Calculated properties

Ti2NiAl3(10-10) slab (P63/mmc), slab thickness = 8.8 Å | DFT (r2SCAN) | computed electronic band gap 0.0 eV
SbTeBr (P3m1) | HSE06+D3(BJ) | computed electronic band gap 1.2 eV
Ba2AuSi (R3m) | r2SCAN+SOC (remark: doubtful: it includes the strain energy of another functional's geometry) | ΔEf -0.6 eV per atom
Cu2InBi2Se2O4 (I4/mmm), Fe replacing Bi (FeBi), substituted fraction x = 1/8 | HSE12 | total spin moment ms of the cell 2.525 μB | largest on-site spin moment 2.725 μB
Fe2Pd9Bi (P4/mmm) | rMS-RPBEl | mean density of states in a window of roughly ±0.4 eV centred on EF 0.763 states/eV per atom | electron spin polarization in an energy window around EF -38.30 % | largest on-site spin moment 3.520 μB
ordered Mg0.4Hg0.2Zn0.4S (Cm) | hybrid DFT (HSE06) | computed largest energy gap near the Fermi level 2.257 eV | computed occupied-unoccupied gap 2.257 eV
CuZn2WO6 (P1) | DFT (r2SCAN) | a-axis lattice constant 4.904 Å | b lattice parameter 5.329 Å | lattice parameter c 5.355 Å
Zr2PtSi2(100) slab (P4/mbm), slab thickness = 9.5 Å | r2SCAN+SOC | mean density of states in a window of roughly ±0.2 eV centred on EF 0.470 states/eV per atom
LaYMg2Cd4 (P4/mmm) | SevenNet-0 (machine-learned potential) | Debye temperature ΘD from the average sound velocity 164.8 K
ZrCu2Si2 (I4/mmm), (100) surface, 5.6 Å film | hybrid DFT (HSE06) (remark: doubtful: it includes the strain energy of another functional's geometry) | surface energy 1.9 J/m2
Ta8ScV15 (R-3m) | AM05 | mean density of states in a window of roughly ±0.4 eV centred on EF 1.339 states/eV per atom
Au7Ag5 (C2/m), (010) surface, 4.3 Å film | hybrid DFT (HSE06) | computed electronic band gap 0.0 eV
TiHf2NbO8 (Cmmm) | DFT (r2SCAN) | largest on-site spin moment 0.696 μB
zinc blende GaN (F-43m) | hybrid DFT (HSE06) | computed largest energy gap near the Fermi level 3.048 eV | computed occupied-unoccupied gap 3.048 eV; vs experimental value: band gap 3.23 eV (β, 300 K, direct)
SnO2(001) slab (Pnma), slab thickness = 16.9 Å | r2SCAN+D3(BJ) | surface energy 1.0 J/m2
ordered BaPd3Ga0.5Al0.5(11-20) slab (R-3), slab thickness = 6.6 Å | DFT (PBEsol) | WF 3.8 eV
ZrPd6Bi (P4/mmm), Sb replacing Bi (SbBi), substituted fraction x = 1/4 | DFT (PBEsol) | mean density of states in a window of roughly ±0.4 eV centred on EF 0.417 states/eV per atom
Sn3Sb2As(001) slab (I4/mmm), slab thickness = 17.9 Å | r2SCAN+SOC (remark: doubtful: it includes the strain energy of another functional's geometry) | surface energy 0.3 J/m2
chalcopyrite CuGaTe2, Mo replacing Ga (MoGa), substituted fraction x = 1/10 | DFT (PBEsol) | substitution energy 2.6 eV
ordered Sn0.875Ge0.125O (P4mm) | revTPSS | computed occupied-unoccupied gap 0.000 eV
Sc2Cu4Ni2Ge (C2/m) | DFT (PBEsol) | cell volume per atom 14 Å^3/atom
Ge7Si2C3 (Cm), neutral C vacancy (VC) (site 3 of 3), relative to the pure elements, supercell of 36 atoms | DFT-LDA (remark: doubtful: it includes the strain energy of another functional's geometry) | energy of formation -0.6 eV
Hg2NbF6 (P-31m), (10-10) surface, 17.3 Å film | DFT (PBEsol) | surface energy 0.2 J/m2
Zr2Sn(100) slab (P4/nmm), slab thickness = 8.1 Å | DFT (r2SCAN) | mean nearest-neighbour distance 2.947 Å | slab thickness d between the centres of the outermost atoms 6.466 Å | separation of the closest pair of atoms 2.877 Å